Task: estimate the HSE06 result for a Si dangling bond (backed by two C and one N) with added SH near the interface of nitrided SiO2 on 4H-SiC(11-20) (interface 2, depth 0.7 Å on the 4H-SiC side) (remark: one site in one model; this method missed its lab check).
Answer: Fermi contact coupling of 33S at the atom carrying the most spin, charge state +1 12.6 MHz

Q: What does HSE06+D3(BJ) give for sulfur on the oxygen site near the a-HfO<sub>2</sub>/1L-MoS<sub>2</sub> interface (site in the amorphous HfO<sub>2</sub> film, 1.4 Å off interface 2, CN = 3 (Hf)) (remark: one site in one model; this method missed its lab check)?
A: The Fermi contact coupling of 33S at the atom carrying the most spin, charge state +1 is 41.6 MHz.

Task: estimate the HSE06 result for a Si dangling bond with N_3 back-bonding and an added S, near the SiO<sub>2</sub>-on-Si<sub>3</sub>N<sub>4</sub> interface (distance from interface 1 into the amorphous Si<sub>3</sub>N<sub>4</sub>: 6.8 Å) (remark: one site in one model; the passivant doesn't stay bonded at the defect; the defect moves or rebonds away from this site; its rebonding leaves an atom further out short of a bond; this method missed its lab check).
Answer: Fermi contact coupling of 33S at the atom carrying the most spin, charge state +4 63.8 MHz